Computed values

crystal	space group	system	method	remark	work function [eV]	measured
monoclinic GeSeTe	C2/m, monoclinic	two-dimensional crystal, 1 ML	rVV10	-	5.0	-
Pt2AuGa2	P4/mbm	(100) surface, 11.1 Å film	DFT-PBEsol	-	5.0	-
RuSnSe	-	(010)-oriented slab, thickness t ≈ 9 Å (ordered-cell indices), S substitution at the outermost Se sites	DFT (LDA)	-	4.5	-
tetragonal Ti$_{5}$S$_{4}$ (110)	I4/m, tetragonal	6.6 Å thick film	MS1	-	3.4	-
monoclinic RuFeIr$_{3}$ (100)	C2/m, monoclinic	9.7 Å thick film	TM	-	5.0	-
orthorhombic TiW$_{2}$NbO$_{8}$ (010)	Imm2, orthorhombic	6.9 Å thick film	DFT-r2SCAN	-	5.3	-
orthorhombic TiPdP (001)	Pnma, orthorhombic	10.9 Å thick film	HSE12s	-	3.7	-
GeO	-	As substituting for O in a sheet, 25% As	DFT (LDA)	doubtful	4.4	-
rhombohedral SrCaPtAl (11$\bar{2}$0)	R3m, rhombohedral	12.9 Å thick film	DFT-r2SCAN	-	3.1	-
trigonal U$_{2}$SbN$_{2}$ (11$\bar{2}$0)	P$\bar{3}$m1, trigonal	5.7 Å thick film	DFT (LDA)	-	3.5	-
hexagonal MgZrSe$_{2}$ (11$\bar{2}$0)	P6$_{3}$/mmc, hexagonal	9.3 Å thick film	DFT-PBEsol	-	3.5	-
monoclinic Ba$_{3}$LaO$_{4}$ (010)	C2/m, monoclinic	7.5 Å thick film	BEEF-vdW	-	2.9	-
Pd2P	Fm-3m	(111) surface, 19.6 Å film	DFT-HSE06	-	4.4	-
UVC2	Pnma	(100) surface, 5.5 Å film	DFT-PBEsol	-	3.6	-
hexagonal Mg$_{6}$PtGa$_{2}$ (10$\bar{1}$0)	P$\bar{6}$2m, hexagonal	6.7 Å thick film	DFT-PBEsol	-	4.1	-
tetragonal ZrAu$_{2}$ (100)	I4/mmm, tetragonal	8.9 Å thick film	r²SCAN+SOC	-	4.2	-
tetragonal MnFe$_{2}$F$_{8}$ (110)	I$\bar{4}$2m, tetragonal	10.0 Å thick film	BEEF-vdW	not the ground state	7.3	-
orthorhombic Co$_{4}$PdNi (110)	Amm2, orthorhombic	6.4 Å thick film	DFT-HSE06	-	4.3	-
cubic tellurium (311)	Pm$\bar{3}$m, cubic	10.5 Å thick film	DFT-PBEsol	-	4.8	Te (phase not stated): work function 4.95 eV (listed as electronic, not thermal, work function)
tetragonal VCr$_{7}$ (100)	I4/mmm, tetragonal	8.0 Å thick film	vdW-DF2	-	5.0	-
Mn$_{3}$Fe	-	(0001)-oriented slab, ~12 Å thick ({0001} of the parent hexagonal lattice), outermost Fe replaced by Sn	DFT-r2SCAN	-	4.4	-
tetragonal RuAl$_{3}$ (001)	P4$_{2}$/mnm, tetragonal	9.8 Å thick film	DFT-PBEsol	-	4.0	-
rhombohedral Ag$_{3}$Al$_{4}$ (10$\bar{1}$1)	R$\bar{3}$m, rhombohedral	7.6 Å thick film	v2-sregTM	-	4.3	-
rhombohedral MgScS$_{2}$ (11$\bar{2}$0)	R$\bar{3}$m, rhombohedral	9.0 Å thick film	mBEEF	-	3.1	-